Computed values

## rhombohedral Sc$_3$CrO$_6$ (No. 148)
Slack's formula on r²SCAN's elastic constants results
lattice thermal conductivity at 300 K by Slack's formula: 8.51 W/(m K)

## BeTe (F-43m)
Slack's formula on r²SCAN+rVV10's elastic constants results
lattice thermal conductivity at 300 K by Slack's formula: 28.16 W/(m K)